With PET-OMAD-S (machine-learned potential), we obtain for HfTiNbSn (space group P4mm) (-1.6% biaxial strain in the (001) plane) an average volume per atom of 19 Å³ per atom. Calculations on Pb2Zn3Se5 (space group R3m) (at 3 GPa) with DFT-r2SCAN yield an average volume per atom of 27 Å³ per atom. Calculations on Cd3Zn2Se3Te2 (space group Cm) with PET-OMat-S (machine-learned potential) yield an average volume per atom of 30 Å³ per atom. Calculations on MgPbSSe (space group R3m) (-2.4% uniaxial strain along [0001]) with DFT-PBEsol yield a mean lateral strain ε_lat of 0.830 %. Calculations on BaPtS3 (space group P63/mmc) with DFT-PBEsol yield a me* of 0.36 mₑ. Calculations on Al3B2N3As2 (space group R3m, No. 160) with DFT-r2SCAN yield a density ρ of 3.865 g cm⁻³, a mean nearest-neighbor separation of 1.826 Å, a lattice parameter a of 3.015 Å, a lattice parameter c of 48.21 Å and a mean distance d_avg of the 4 nearest atoms from the N site of 1.826 Å. With CHGNet 0.3.0 (machine-learned potential), we obtain for Pt3PdSe8 (space group C2/m) (remark: doubtful: it includes the strain energy of another functional's geometry) a relative energy vs. R-3m ordering of -0.364 meV/atom. With DFT-r2SCAN, we obtain for Ni3FeSi2 (space group P-6m2, No. 187) a density ρ of 7.352 g cm⁻³, a mean nearest-neighbor separation of 2.321 Å, a lattice parameter a of 3.919 Å, a lattice parameter c of 4.892 Å and a mean distance d_avg of the 11 nearest atoms from the Fe site of 2.466 Å. With HISS, we obtain for HfTi2Ga4 (space group Immm) (at 16 GPa) a density of states N(E) averaged over approximately EF ± 0.2 eV of 0.295 states/eV per atom. With rVV10, we obtain for C10H20MgO12 (space group P-1, No. 2) (external pressure of 1.5 GPa) a lowest optical phonon frequency at Γ (imaginary shown as negative) of 66.03 cm-1. Calculations on Rh3CaSi2 (space group P6/mmm, No. 191) with PET-MAD-S 1.6 (machine-learned potential) yield an average volume per atom of 16 Å³ per atom. Calculations on Zr2Sc2Se3S3 (space group Pm, No. 6) with DFT-r2SCAN yield a VRH shear modulus G of 37.58 GPa, a Young's modulus (Voigt–Reuss–Hill average) of 89.40 GPa, a Voigt-Reuss-Hill Poisson ratio ν_VRH of 0.190, a polycrystalline P-wave velocity of 4.754 km s⁻¹, a vt (polycrystal) of 2.942 km s⁻¹ and a Debye temperature from elastic constants of 338.9 K.